First-principles data

* MgCdZn2Se4 in No. 8: DFT (PBEsol) mass per unit volume 4.891 g/cc, average nearest-neighbour interatomic distance 2.485 Å, lattice parameter a 15.20 Å, unit-cell edge length b 4.108 Å, c 7.163 Å, lattice angle β of the conventional cell 117.6 degrees
* Hf2ZrS6 in No. 164, strained +3% in shear between [11-20] and [1-100]: DFT (LDA) calculated energy gap 0.56 eV
* InGaN2 in No. 8: DFT (r2SCAN) volume per atom 13.4 Å3/atom
* MgZn2O3 in No. 36: rigid-ion Morse (force field) volume per atom 11.8 Å3/atom
* PdFe in No. 221, at the lattice parameters of CoFe: DFT (PBEsol) magnetization M 1.55 Bohr magnetons per atom [measured: unstrained PdFe (disordered fcc, Fm-3m): saturation moment per atom = 1.5 μB (298 K, atomically disordered)]
* AuAgSb in No. 129, at the lattice parameters of AuCuSb: vdW-DF2 D(E) averaged from about 0.2 eV below to about 0.2 eV above E_F 0.290 states/eV per atom
* ScTaFeCo in No. 99: DFT (PBE) magnetization M 0.25 Bohr magnetons per atom
* Li2Al2SiGe3O12 in No. 1, -0.8% strain applied along the [100] axis: DFT (PBE) hole effective mass (harmonic mean over directions) 2.304 m_0, strain energy 0.400 meV per atom, σ (uniaxial, tension positive) -1.269 GPa
* MoSeTe, sheet: rVV10 ionization potential (IP) 5.14 eV
* GeSiO4 in No. 9, biaxial ε_∥ = -1.6%, (001) plane: revPBE strain energy 1.936 meV per atom, mean biaxial stress (tension positive) -1.241 GPa
* ZnSn3O4 in P4mm: DFT (PBEsol) (remark: doubtful: it includes the strain energy of another functional's geometry) formation energy from the elements -1.24 eV/atom
* CuGaPCl in No. 25: PBE+D3(BJ) formation energy from the elements -0.17 eV/atom
* Ge3SiO8 in No. 65, biaxial ε_∥ = +1%, (100) plane: DFT (r2SCAN) m_e* 0.29 m_0
* ZrWMo2N4 in P2/m, at 1.5 GPa: MACE-MPA-0 (machine-learned potential) volume per atom 10.6 Å3/atom
* SrLiFeO3 in No. 10: SevenNet-0 (machine-learned potential) volume per atom 13.9 Å3/atom
* zinc germanium nitride in No. 160: DFT (PBE) Voigt–Reuss–Hill shear modulus 72.92 GPa, Hill-averaged Young's modulus 186.6 GPa, elastic stiffness constant C11 252.4 GPa, elastic stiffness constant C12 104.7 GPa, elastic stiffness constant C13 67.50 GPa, elastic stiffness constant C33 286.1 GPa
* HfGe2Si3N8 in No. 6, biaxial ε_∥ = +0.8%, (100) plane: DFT (PBEsol) lattice parameter a 7.813 Å, unit-cell edge length b 3.070 Å, c 7.898 Å, mass per unit volume 5.102 g/cc, average nearest-neighbour interatomic distance 1.783 Å, shortest bond length from Hf to its first coordination sphere 1.957 Å
* Tl2Ga2SbBi3 in No. 6, -3.6% biaxial strain parallel to (001), zero out-of-plane strain: WC D(E) averaged from about 0.2 eV below to about 0.2 eV above E_F 0.444 states/eV per atom
* Sr2ZrTiO6 in No. 123, under 5 GPa: DFT (PBEsol) (remark: doubtful) hole effective mass (harmonic mean over directions) 1.280 m_0
* ZrMn2 Laves phase, +0.75% strain applied along the [11-20] axis: DFT (PBEsol) lattice parameter a 4.849 Å, c 8.084 Å, mass per unit volume 8.065 g/cc, average nearest-neighbour interatomic distance 2.547 Å, shortest bond length from Mn to its first coordination sphere 2.381 Å, longest Mn–X distance (X = first-shell neighbor) 2.490 Å [measured: unstrained ZrMn2 (C14, P63/mmc): a = 5.04, c = 8.24 Å]
* Hf3ZrN2 in No. 38: TPSS volume per atom 15.5 Å3/atom
* tungsten disulfide, 2D sheet, under an in-plane biaxial strain of -1%: hybrid DFT (HSE06) calculated energy gap 2.55 eV
* ZnCdIn4Se8 in No. 5, +0.5% strain applied along the [001] axis: DFT (PBEsol) volume per atom 27.4 Å3/atom
* Si5C3 in No. 215, biaxial ε_∥ = +3%, (001) plane: DFT (PBEsol) (remark: without LO-TO splitting) highest optical phonon frequency at Γ 646 cm⁻¹